With PET-MAD-S 1.6 (machine-learned potential), we obtain for La1 Rh1 Sc2 Zn2 in No. 107 a formation energy from the elements of -0.54 eV per atom.
With r²SCAN, we obtain for Ag2TiF6 in P-31m a hole effective mass (harmonic mean over directions) of 5.653 mₑ.
With vdW-DF2, we obtain for IrAlF6 in R-3 a minimum optical phonon frequency ω_min at the Γ point (imaginary modes negative) of 161.9 1/cm.
With SevenNet-l3i5 (machine-learned potential), we obtain for Cr1 Rh2 in No. 194 (+2% biaxial strain in the (11-20) plane) an atomic volume of 13.8 A^3/atom.
Calculations on Ba2 Cl1 N1 in No. 166 with DFT-LDA (remark: without LO-TO splitting) yield a highest Γ-point phonon frequency of 373 1/cm.
Calculations on Br6 Cs2 Hg1 Sn1 in No. 148 (+1.2% biaxial strain in the (0001) plane) with r²SCAN yield an atomic volume of 37.4 A^3/atom.
With GGA-PBEsol, we obtain for Br1 F6 K1 in No. 148 a formation energy from the elements of -1.59 eV per atom.
Calculations on Ag4 Au2 Nb1 S5 Se3 Ta1 in No. 6 with GGA-PBEsol yield an atomic volume of 26.5 A^3/atom.
Calculations on Ga2Al2TeSe5 in P1 with GGA-PBEsol yield a hole effective mass (harmonic mean over directions) of 0.521 mₑ, a modulus of rigidity (Hill average) of 19.05 GPa, a Hill Young's modulus E_H of 46.99 GPa, an ω_max(Γ) of the simulation cell of 399.2 1/cm, an enthalpy of mixing ΔH_mix from the Cc end members GaAlSe3 and GaAlTe3 of 1.999 meV atom⁻¹ and a Voigt-Reuss-Hill Poisson ratio ν_VRH of 0.233.
Calculations on Cs2PtCl6 in Fm-3m with GGA-PBEsol yield a modulus of rigidity (Hill average) of 6.74 GPa, a Hill Young's modulus E_H of 16.96 GPa, a c11 of 18.93 GPa, a c12 of 8.04 GPa and a c44 of 7.78 GPa.
With GGA-PBEsol, we obtain for rutile VO2 in P42/mnm (at 10 GPa) a calculated VBM–CBM gap of 0.00 eV. Measurements on VO2 (P21/c) at ambient pressure find a band gap of 0.7 eV (300 K).
Calculations on Lu3GaAlN5 in I4mm with r²SCAN yield an electron effective mass m* of 0.16 mₑ.
Calculations on H2 Pt1 Rb1 in No. 63 with PET-MAD-S 1.6 (machine-learned potential) yield an atomic volume of 20.5 A^3/atom.
Calculations on Ga4 Hf1 Sb4 Zr3 in No. 107 with HISS yield an atomic volume of 21.4 A^3/atom.
With r²SCAN, we obtain for Cu1 Ni1 Te1 in No. 216 (-3% biaxial strain in the (001) plane) (remark: without LO-TO splitting) a highest Γ-point phonon frequency of 227 1/cm.
Calculations on Ru1 Ti3 W2 in No. 123 with r²SCAN yield a bulk resistivity at room temperature of 26.4 μΩ·cm.
Calculations on Be1 Te4 Zn3 in No. 215 (+1.5% biaxial strain in the (001) plane) with r²SCAN yield a mass per unit volume of 5.421 g/cm3, a ⟨d_NN⟩ of 2.556 Å, a shortest Be–X distance (X in the first shell) of 2.500 Å, a maximum distance from Be to its first-shell neighbors of 2.500 Å and an ε_zz (z normal to the (001) plane) of -1.541 %.
With HSE12s, we obtain for Cu3Au-type NiPt3 (remark: doubtful) a spin polarization near E_F of -42.25 %.
Calculations on Cd1 O3 Sn1 Zn1 in No. 164 with vdW-DF2 yield a formation energy from the elements of -1.20 eV per atom.
With GGA-PBEsol, we obtain for Pb3SnS4 in C2/m (remark: doubtful: the gap is so narrow that the bands may be crossed or inverted) a calculated minimum vertical band gap of 0.038 eV.
With r²SCAN, we obtain for Cl6 Cu1 Sn1 in No. 148 a formation energy from the elements of -0.87 eV per atom.
Calculations on Cl4 Cs2 I2 Te1 in No. 139 (at 4.5 GPa) with CAM-B3LYP yield a calculated minimum vertical band gap of 4.604 eV.
Calculations on Hf3VO8 in Immm with r²SCAN yield a net spin moment of 0.08 Bohr magnetons per atom.
Calculations on Al1 Hg2 K1 S4 in No. 23 with GGA-PBEsol yield a formation energy from the elements of -0.74 eV per atom.